DFT results

Task: estimate the transition-state theory on rev-vdW-DF2//r2SCAN+rVV10 result for the reaction O-H* + SiMe4 → O-SiMe3* + CH4 (first ligand exchange) on amorphous SiO2 with 4.1 OH per nm² (1.45 nm² cell) (remark: r2SCAN+rVV10 missed its lab check on barriers; one patch of a glass that a learned potential made; the reference surface relaxed to a lower form).
Answer: log_10 r for barrier crossing from the gas phase (r in s⁻¹ per unoccupied site, p = 1 Torr, T = 100 °C) -9.7, log_10 r for barrier crossing from the gas phase (r in s⁻¹ per unoccupied site, p = 1 Torr, T = 200 °C) -7.3, log_10 r for barrier crossing from the gas phase (r in s⁻¹ per unoccupied site, p = 1 Torr, T = 300 °C) -5.6, log_10 r for barrier crossing from the gas phase (r in s⁻¹ per unoccupied site, p = 1 Torr, T = 400 °C) -4.5, log10 of the first-order rate constant in s⁻¹ for barrier crossing from the adsorbed state at 100 °C -5.1 and log10 of the first-order rate constant in s⁻¹ for barrier crossing from the adsorbed state at 200 °C -1.2